| formula | symmetry | case | functional | remark | result |
|---|---|---|---|---|---|
| Cs2NaInBr3Cl3 | Fmm2, no. 42 | - | hybrid DFT (HSE06) | doubtful: it includes the strain energy of another functional's geometry | Cs2NaInCl6–Cs2NaInBr6 mixing energy (Fm-3m endmembers as reference) 4.158 meV per atom |
| Ag2Cu2TiS4 | I-42m, no. 121 | - | DFT (r2SCAN) | - | electron effective mass m* 1.19 m_0 |
| ZrWS3Te | P3m1, no. 156 | - | optB88-vdW | without LO-TO splitting | ω_max(Γ) 359 1/cm |
| Ti4CN3 | Amm2 | - | DFT-PBEsol | - | V/N 9.8 A^3/atom |
| ZnSc2In | Cmcm | - | r2SCAN+rVV10+SOC | - | V/N 20.2 A^3/atom |
| normal spinel MgAl2O4 | - | under uniaxial strain of +1.2% in the [111] direction | r2SCAN+D3(BJ) | - | calculated Eg^dir 6.184 eV |
| InAl2P2As | I-4m2, no. 119 | under uniaxial strain of -3.6% in the [110] direction | PET-OMAD-S (machine-learned potential) | - | energy relative to the unstrained structure 5.319 meV per atom; σ (uniaxial, tension positive) -1.996 GPa |
| SrZnInGa2 | Imm2, no. 44 | - | optB88-vdW | - | V/N 23.4 A^3/atom |
| WGe5C6 | C222 | - | GFN1-xTB (tight binding) | - | softest optical mode frequency at q = 0 (negative if unstable) 104.2 1/cm |
| HfSiC2 | Pmc2_1, no. 26 | -3.6% (001) biaxial strain | DFT-PBEsol | - | V/N 12.2 A^3/atom |
| Au2HPS4 | P1, no. 1 | with the lattice vectors of Ag2HPS4 | DFT (r2SCAN) | - | calculated energy band gap 1.62 eV |
| Mg2ZnO3 | P4_2/mmc, no. 131 | - | hybrid DFT (HSE06) | - | calculated energy band gap 3.72 eV |
| In2AlGaP2Sb2 | Cm, no. 8 | biaxially strained by -2.4% in the (010) plane, cell otherwise fixed | hybrid DFT (HSE06) | without LO-TO splitting | ω_max(Γ) 396 1/cm |
| In2SnBi2 | C2/m, no. 12 | - | DFT (r2SCAN) | without LO-TO splitting | ω_max(Γ) 113 1/cm |
| ZrNb2 | Cmcm, no. 63 | - | DFT (r2SCAN) | - | V/N 19.7 A^3/atom |
| GaAl2P2As | P3m1 | +1% uniaxial strain along [11-20] | DFT (r2SCAN) | - | length of lattice vector a 3.914 Å; unit cell dimension c 9.566 Å; mass density 3.386 g cm⁻³; average nearest-neighbour interatomic distance 2.380 Å; shortest bond length from Ga to its first coordination sphere 2.387 Å; d_max from Ga to its first coordination shell 2.451 Å |